We ran DFT-LDA on Zn2AuPd4Zr (No. 166) (remark: doubtful: it includes the strain energy of another functional's geometry) and found that its ΔHf is -0.51 eV atom⁻¹.
We ran DFT (PBE) on CsPbClI2 (Pmmm) and found that its ΔHf is -1.26 eV atom⁻¹.
When AlGaInP3 (No. 156) is calculated with revTPSS, the ΔHf is -0.34 eV atom⁻¹.
We ran DFT (PBEsol) on In2GaAlSb4 (P-4m2) and found that its ΔHf is -0.08 eV atom⁻¹.
We ran PBE+D3(BJ)+SOC on B3N2P (No. 38) (remark: doubtful: it includes the strain energy of another functional's geometry) and found that its ΔHf is -0.25 eV atom⁻¹.
When PdPtFe2 (No. 47) is calculated with PW91 (remark: doubtful: it includes the strain energy of another functional's geometry), the ΔHf is -0.16 eV atom⁻¹.
We ran DFT (PBEsol) on CsSb2 (No. 227) (remark: doubtful) and found that its ΔHf is -0.26 eV atom⁻¹.
When RuTiLa2O6 (No. 123) is calculated with DFT (PBE), the ΔHf is -2.67 eV atom⁻¹.
When AgNaSe (No. 129) is calculated with r²SCAN+rVV10, the ΔHf is -0.73 eV atom⁻¹.
We ran revTPSS on Pb8LaCa3 (No. 115) (remark: doubtful: it includes the strain energy of another functional's geometry) and found that its ΔHf is -0.22 eV atom⁻¹.
We ran DFT (PBE) on SnMn3O (No. 115) (remark: doubtful) and found that its ΔHf is -0.32 eV atom⁻¹.
When Cd8S5Se3 (No. 156) is calculated with PET-OMat-S (machine-learned potential), the ΔHf is -0.63 eV atom⁻¹.
We ran DFT (PBE) on elpasolite Cs2NaScF6 (Fm-3m) (remark: doubtful: it includes the strain energy of another functional's geometry) and found that its ΔHf is -3.50 eV atom⁻¹.
When MgGeO3 (R32) is calculated with PBEsol+D3(BJ) (remark: doubtful: it includes the strain energy of another functional's geometry), the ΔHf is -2.25 eV atom⁻¹. Measurements on MgGeO3 (phase not stated) find a formation enthalpy of -1208.3 kJ/mol (298 K).
We ran DFT-LDA on TiSnO3 (No. 38) and found that its ΔHf is -2.58 eV atom⁻¹.
We ran MACE-MPA-0 (machine-learned potential) on NiPtCoRu (No. 47) and found that its ΔHf is 0.08 eV atom⁻¹.